We ran r2SCAN on Heusler Co2MnTi (space group #225) and found that its net magnetization is 1.25 Bohr magnetons per atom.
We ran r2SCAN on CsAgNO3F (space group #187) and found that its net magnetization is 0.00 Bohr magnetons per atom.
We ran r2SCAN+rVV10 on WSbO5 (space group #119) and found that its net magnetization is 0.00 Bohr magnetons per atom.
We ran r2SCAN on Nb2ScZnN5 (space group #8) and found that its net magnetization is 0.01 Bohr magnetons per atom.
When Ga9Mn12Nb4Zr2C9 (space group #12) is calculated with PBEsol (remark: the magnetic order is undecided), the net magnetization is 0.00 Bohr magnetons per atom.
We ran r2SCAN on PbNi2Gd3 (space group #62) and found that its net magnetization is 3.81 Bohr magnetons per atom.
When MoInAuS4 (space group #2) is calculated with r2SCAN+rVV10, the net magnetization is 0.00 Bohr magnetons per atom.
When CeSiC2 (space group #122) is calculated with HSE06, the net magnetization is 0.00 Bohr magnetons per atom.
When ZrO5N2 (space group #11) is calculated with r2SCAN+rVV10, the net magnetization is 0.00 Bohr magnetons per atom.
When WLaO5 (space group #2) is calculated with r2SCAN+rVV10, the net magnetization is 0.00 Bohr magnetons per atom.
We ran r2SCAN+U on In2Cu2O5 (space group #33) and found that its net magnetization is 0.00 Bohr magnetons per atom.
When AcS2 (space group #62) is calculated with r2SCAN, the net magnetization is 0.00 Bohr magnetons per atom.
We ran r2SCAN on Co4GeSi (space group #55) and found that its net magnetization is 0.71 Bohr magnetons per atom.
When AlMn6Ge (space group #123) is calculated with r2SCAN, the net magnetization is 0.39 Bohr magnetons per atom.
We ran r2SCAN on NbEuPrSrO6 (space group #2) (remark: 4f moments left out) and found that its net magnetization is 0.00 Bohr magnetons per atom.
We ran r2SCAN+U on ZrCo3O5 (space group #7) and found that its net magnetization is 0.00 Bohr magnetons per atom.